Calculated properties

Ba₂LaPd in P4/nmm by r2SCAN → field gradient Vzz (La) 6.44 ×10²¹ V/m², field gradient's asymmetry (La) 0.00, quadrupole coupling size (La) 32.1 MHz, highest NQR line (La) 6.87 MHz
AlCuPdZr in P-3m1 by r2SCAN → field gradient Vzz (Zr) -5.25 ×10²¹ V/m², field gradient's asymmetry (Zr) 0.00, quadrupole coupling size (Zr) 22.4 MHz, highest NQR line (Zr) 6.71 MHz, field gradient Vzz (Pd) -2.67 ×10²¹ V/m², field gradient's asymmetry (Pd) 0.00